{"formula": "NaTaS3", "sg": "R3c", "xc": "MACE-MPA-0+D3(BJ) (machine-learned potential)", "formation energy [eV/atom]": -1.03}
{"formula": "HfZrO4", "sg": "P21/c", "xc": "DFT (LDA)", "remark": "doubtful: it includes the strain energy of another functional's geometry", "formation energy [eV/atom]": -3.80}